Simulation summary

(11-20) NaO2Y surface in R-3m, no. 166, 6.8 Å thick by HSE06@PBE → valence band maximum below the vacuum level 5.48 eV
Fe2NiRu in P4/mmm, no. 123 by GGA-PBE → a-axis length 2.977 Å, cell length c 5.563 Å, density 9.142 g/cc, mean nearest-neighbour (NN) spacing 2.506 Å, minimum atomic pair distance r_min 2.488 Å
In3GaSe3S in P3m1, neutral In vacancy (next to 1 In and 3 Se), 32-atom cell, from the pure elements by r2SCAN+D3(BJ) → E_f 3.20 eV
NbS4W in P-6m2, no. 187, neutral S vacancy (next to 3 Nb), 24-atom cell, chemical potentials of the pure elements by PET-MAD-S 1.6 (machine-learned potential) (remark: doubtful: it includes the strain energy of another functional's geometry) → E_f 2.76 eV
bcc Fe in Im-3m, (110) surface, 8.0 Å film by EAM (force field) → surface formation energy 1.65 J/m^2 [observed: Fe (Im-3m): mean surface energy = 1.95 J/m²]
FTl-I in P4/nmm, no. 129, isolated sheet, 1L nanosheet by GGA-PBE → valence band maximum below the vacuum level 5.54 eV
BiCrS2Br2 in Pmm2 by r²SCAN → density of states N(E) averaged over approximately E_F ± 0.2 eV 0.171 states/eV per atom, spin polarization ratio near the Fermi energy 99.40 %, maximum spin magnetic moment on a single atom 3.128 Bohr magnetons
AlCu in R-3m, no. 166 by GGA-PBEsol → density of states N(E) averaged over approximately E_F ± 0.4 eV 0.335 states/eV per atom
(11-20) MoRu surface in P-6m2, no. 187, 4.1 Å thick by r2SCAN+SOC (remark: doubtful: it includes the strain energy of another functional's geometry) → surface formation energy 2.76 J/m^2
B4Co3FeNi4 in Amm2, no. 38 by r²SCAN → volume per atom 8.7 A^3/atom
ordered Ge1.5Si1.5N4 in Imm2, no. 44, neutral Si vacancy (6-fold site), 28-atom simulation cell by r²SCAN (remark: doubtful: the cell, or its vacuum, may be too small for this result) → average displacement of first-nearest-neighbor atoms away from the defect site 0.378 Å, max. displacement of host atoms 0.639 Å
Mo2S7SeW2 in Pm, no. 6 by PBE+D3(BJ) → calculated maximum bandgap in the neighbourhood of the Fermi energy 0.754 eV, calculated gap between the highest occupied and lowest unoccupied levels 0.754 eV
Sn2GeSi in P3m1 by GGA-PBEsol → density of states N(E) averaged over approximately E_F ± 0.2 eV 0.238 states/eV per atom, mean Fermi speed 4.677 10⁵ m/s, Voigt–Reuss–Hill shear modulus 21.53 GPa, Hill Young's modulus E_H 56.72 GPa, C11 74.06 GPa, C12 39.72 GPa
(10-10) NZr surface in P6_3/mmc, no. 194, 11.1 Å thick by WC → WF 2.61 eV [observed: NZr (Fm-3m): work function = 3.9 eV]
Ru2Si3WZr3 in Amm2, no. 38 by GGA-PBE → a-axis length 3.537 Å, lattice constant b 11.88 Å, cell length c 6.966 Å, density 8.438 g/cc, mean nearest-neighbour (NN) spacing 2.589 Å, Ru–neighbour distance averaged over the 12 closest atoms 2.851 Å
Mg2SSe in P3m1, (11-20) surface, 4.1 Å film by GGA-PBE → valence band maximum below the vacuum level 6.14 eV